DFT results

BOC(CF₃)(CHC(CF₃)(O))* dissociation to B* + hfac* on the (211) facet of iridium, hfac: hexafluoroacetylacetonate
functional: harmonic transition-state theory on optB88-vdW//rev-vdW-DF2
remark: the same calculation in rev-vdW-DF2 missed its lab check on barriers
log10 of the rate constant of the forward reaction in s⁻¹ at 200 °C: 1.0
log10 of the rate constant of the forward reaction in s⁻¹ at 300 °C: 3.1
log10 of the rate constant of the forward reaction in s⁻¹ at 400 °C: 4.5
log10 of the site-normalized backward rate constant in s⁻¹ at unit coverages, 300 °C: 6.6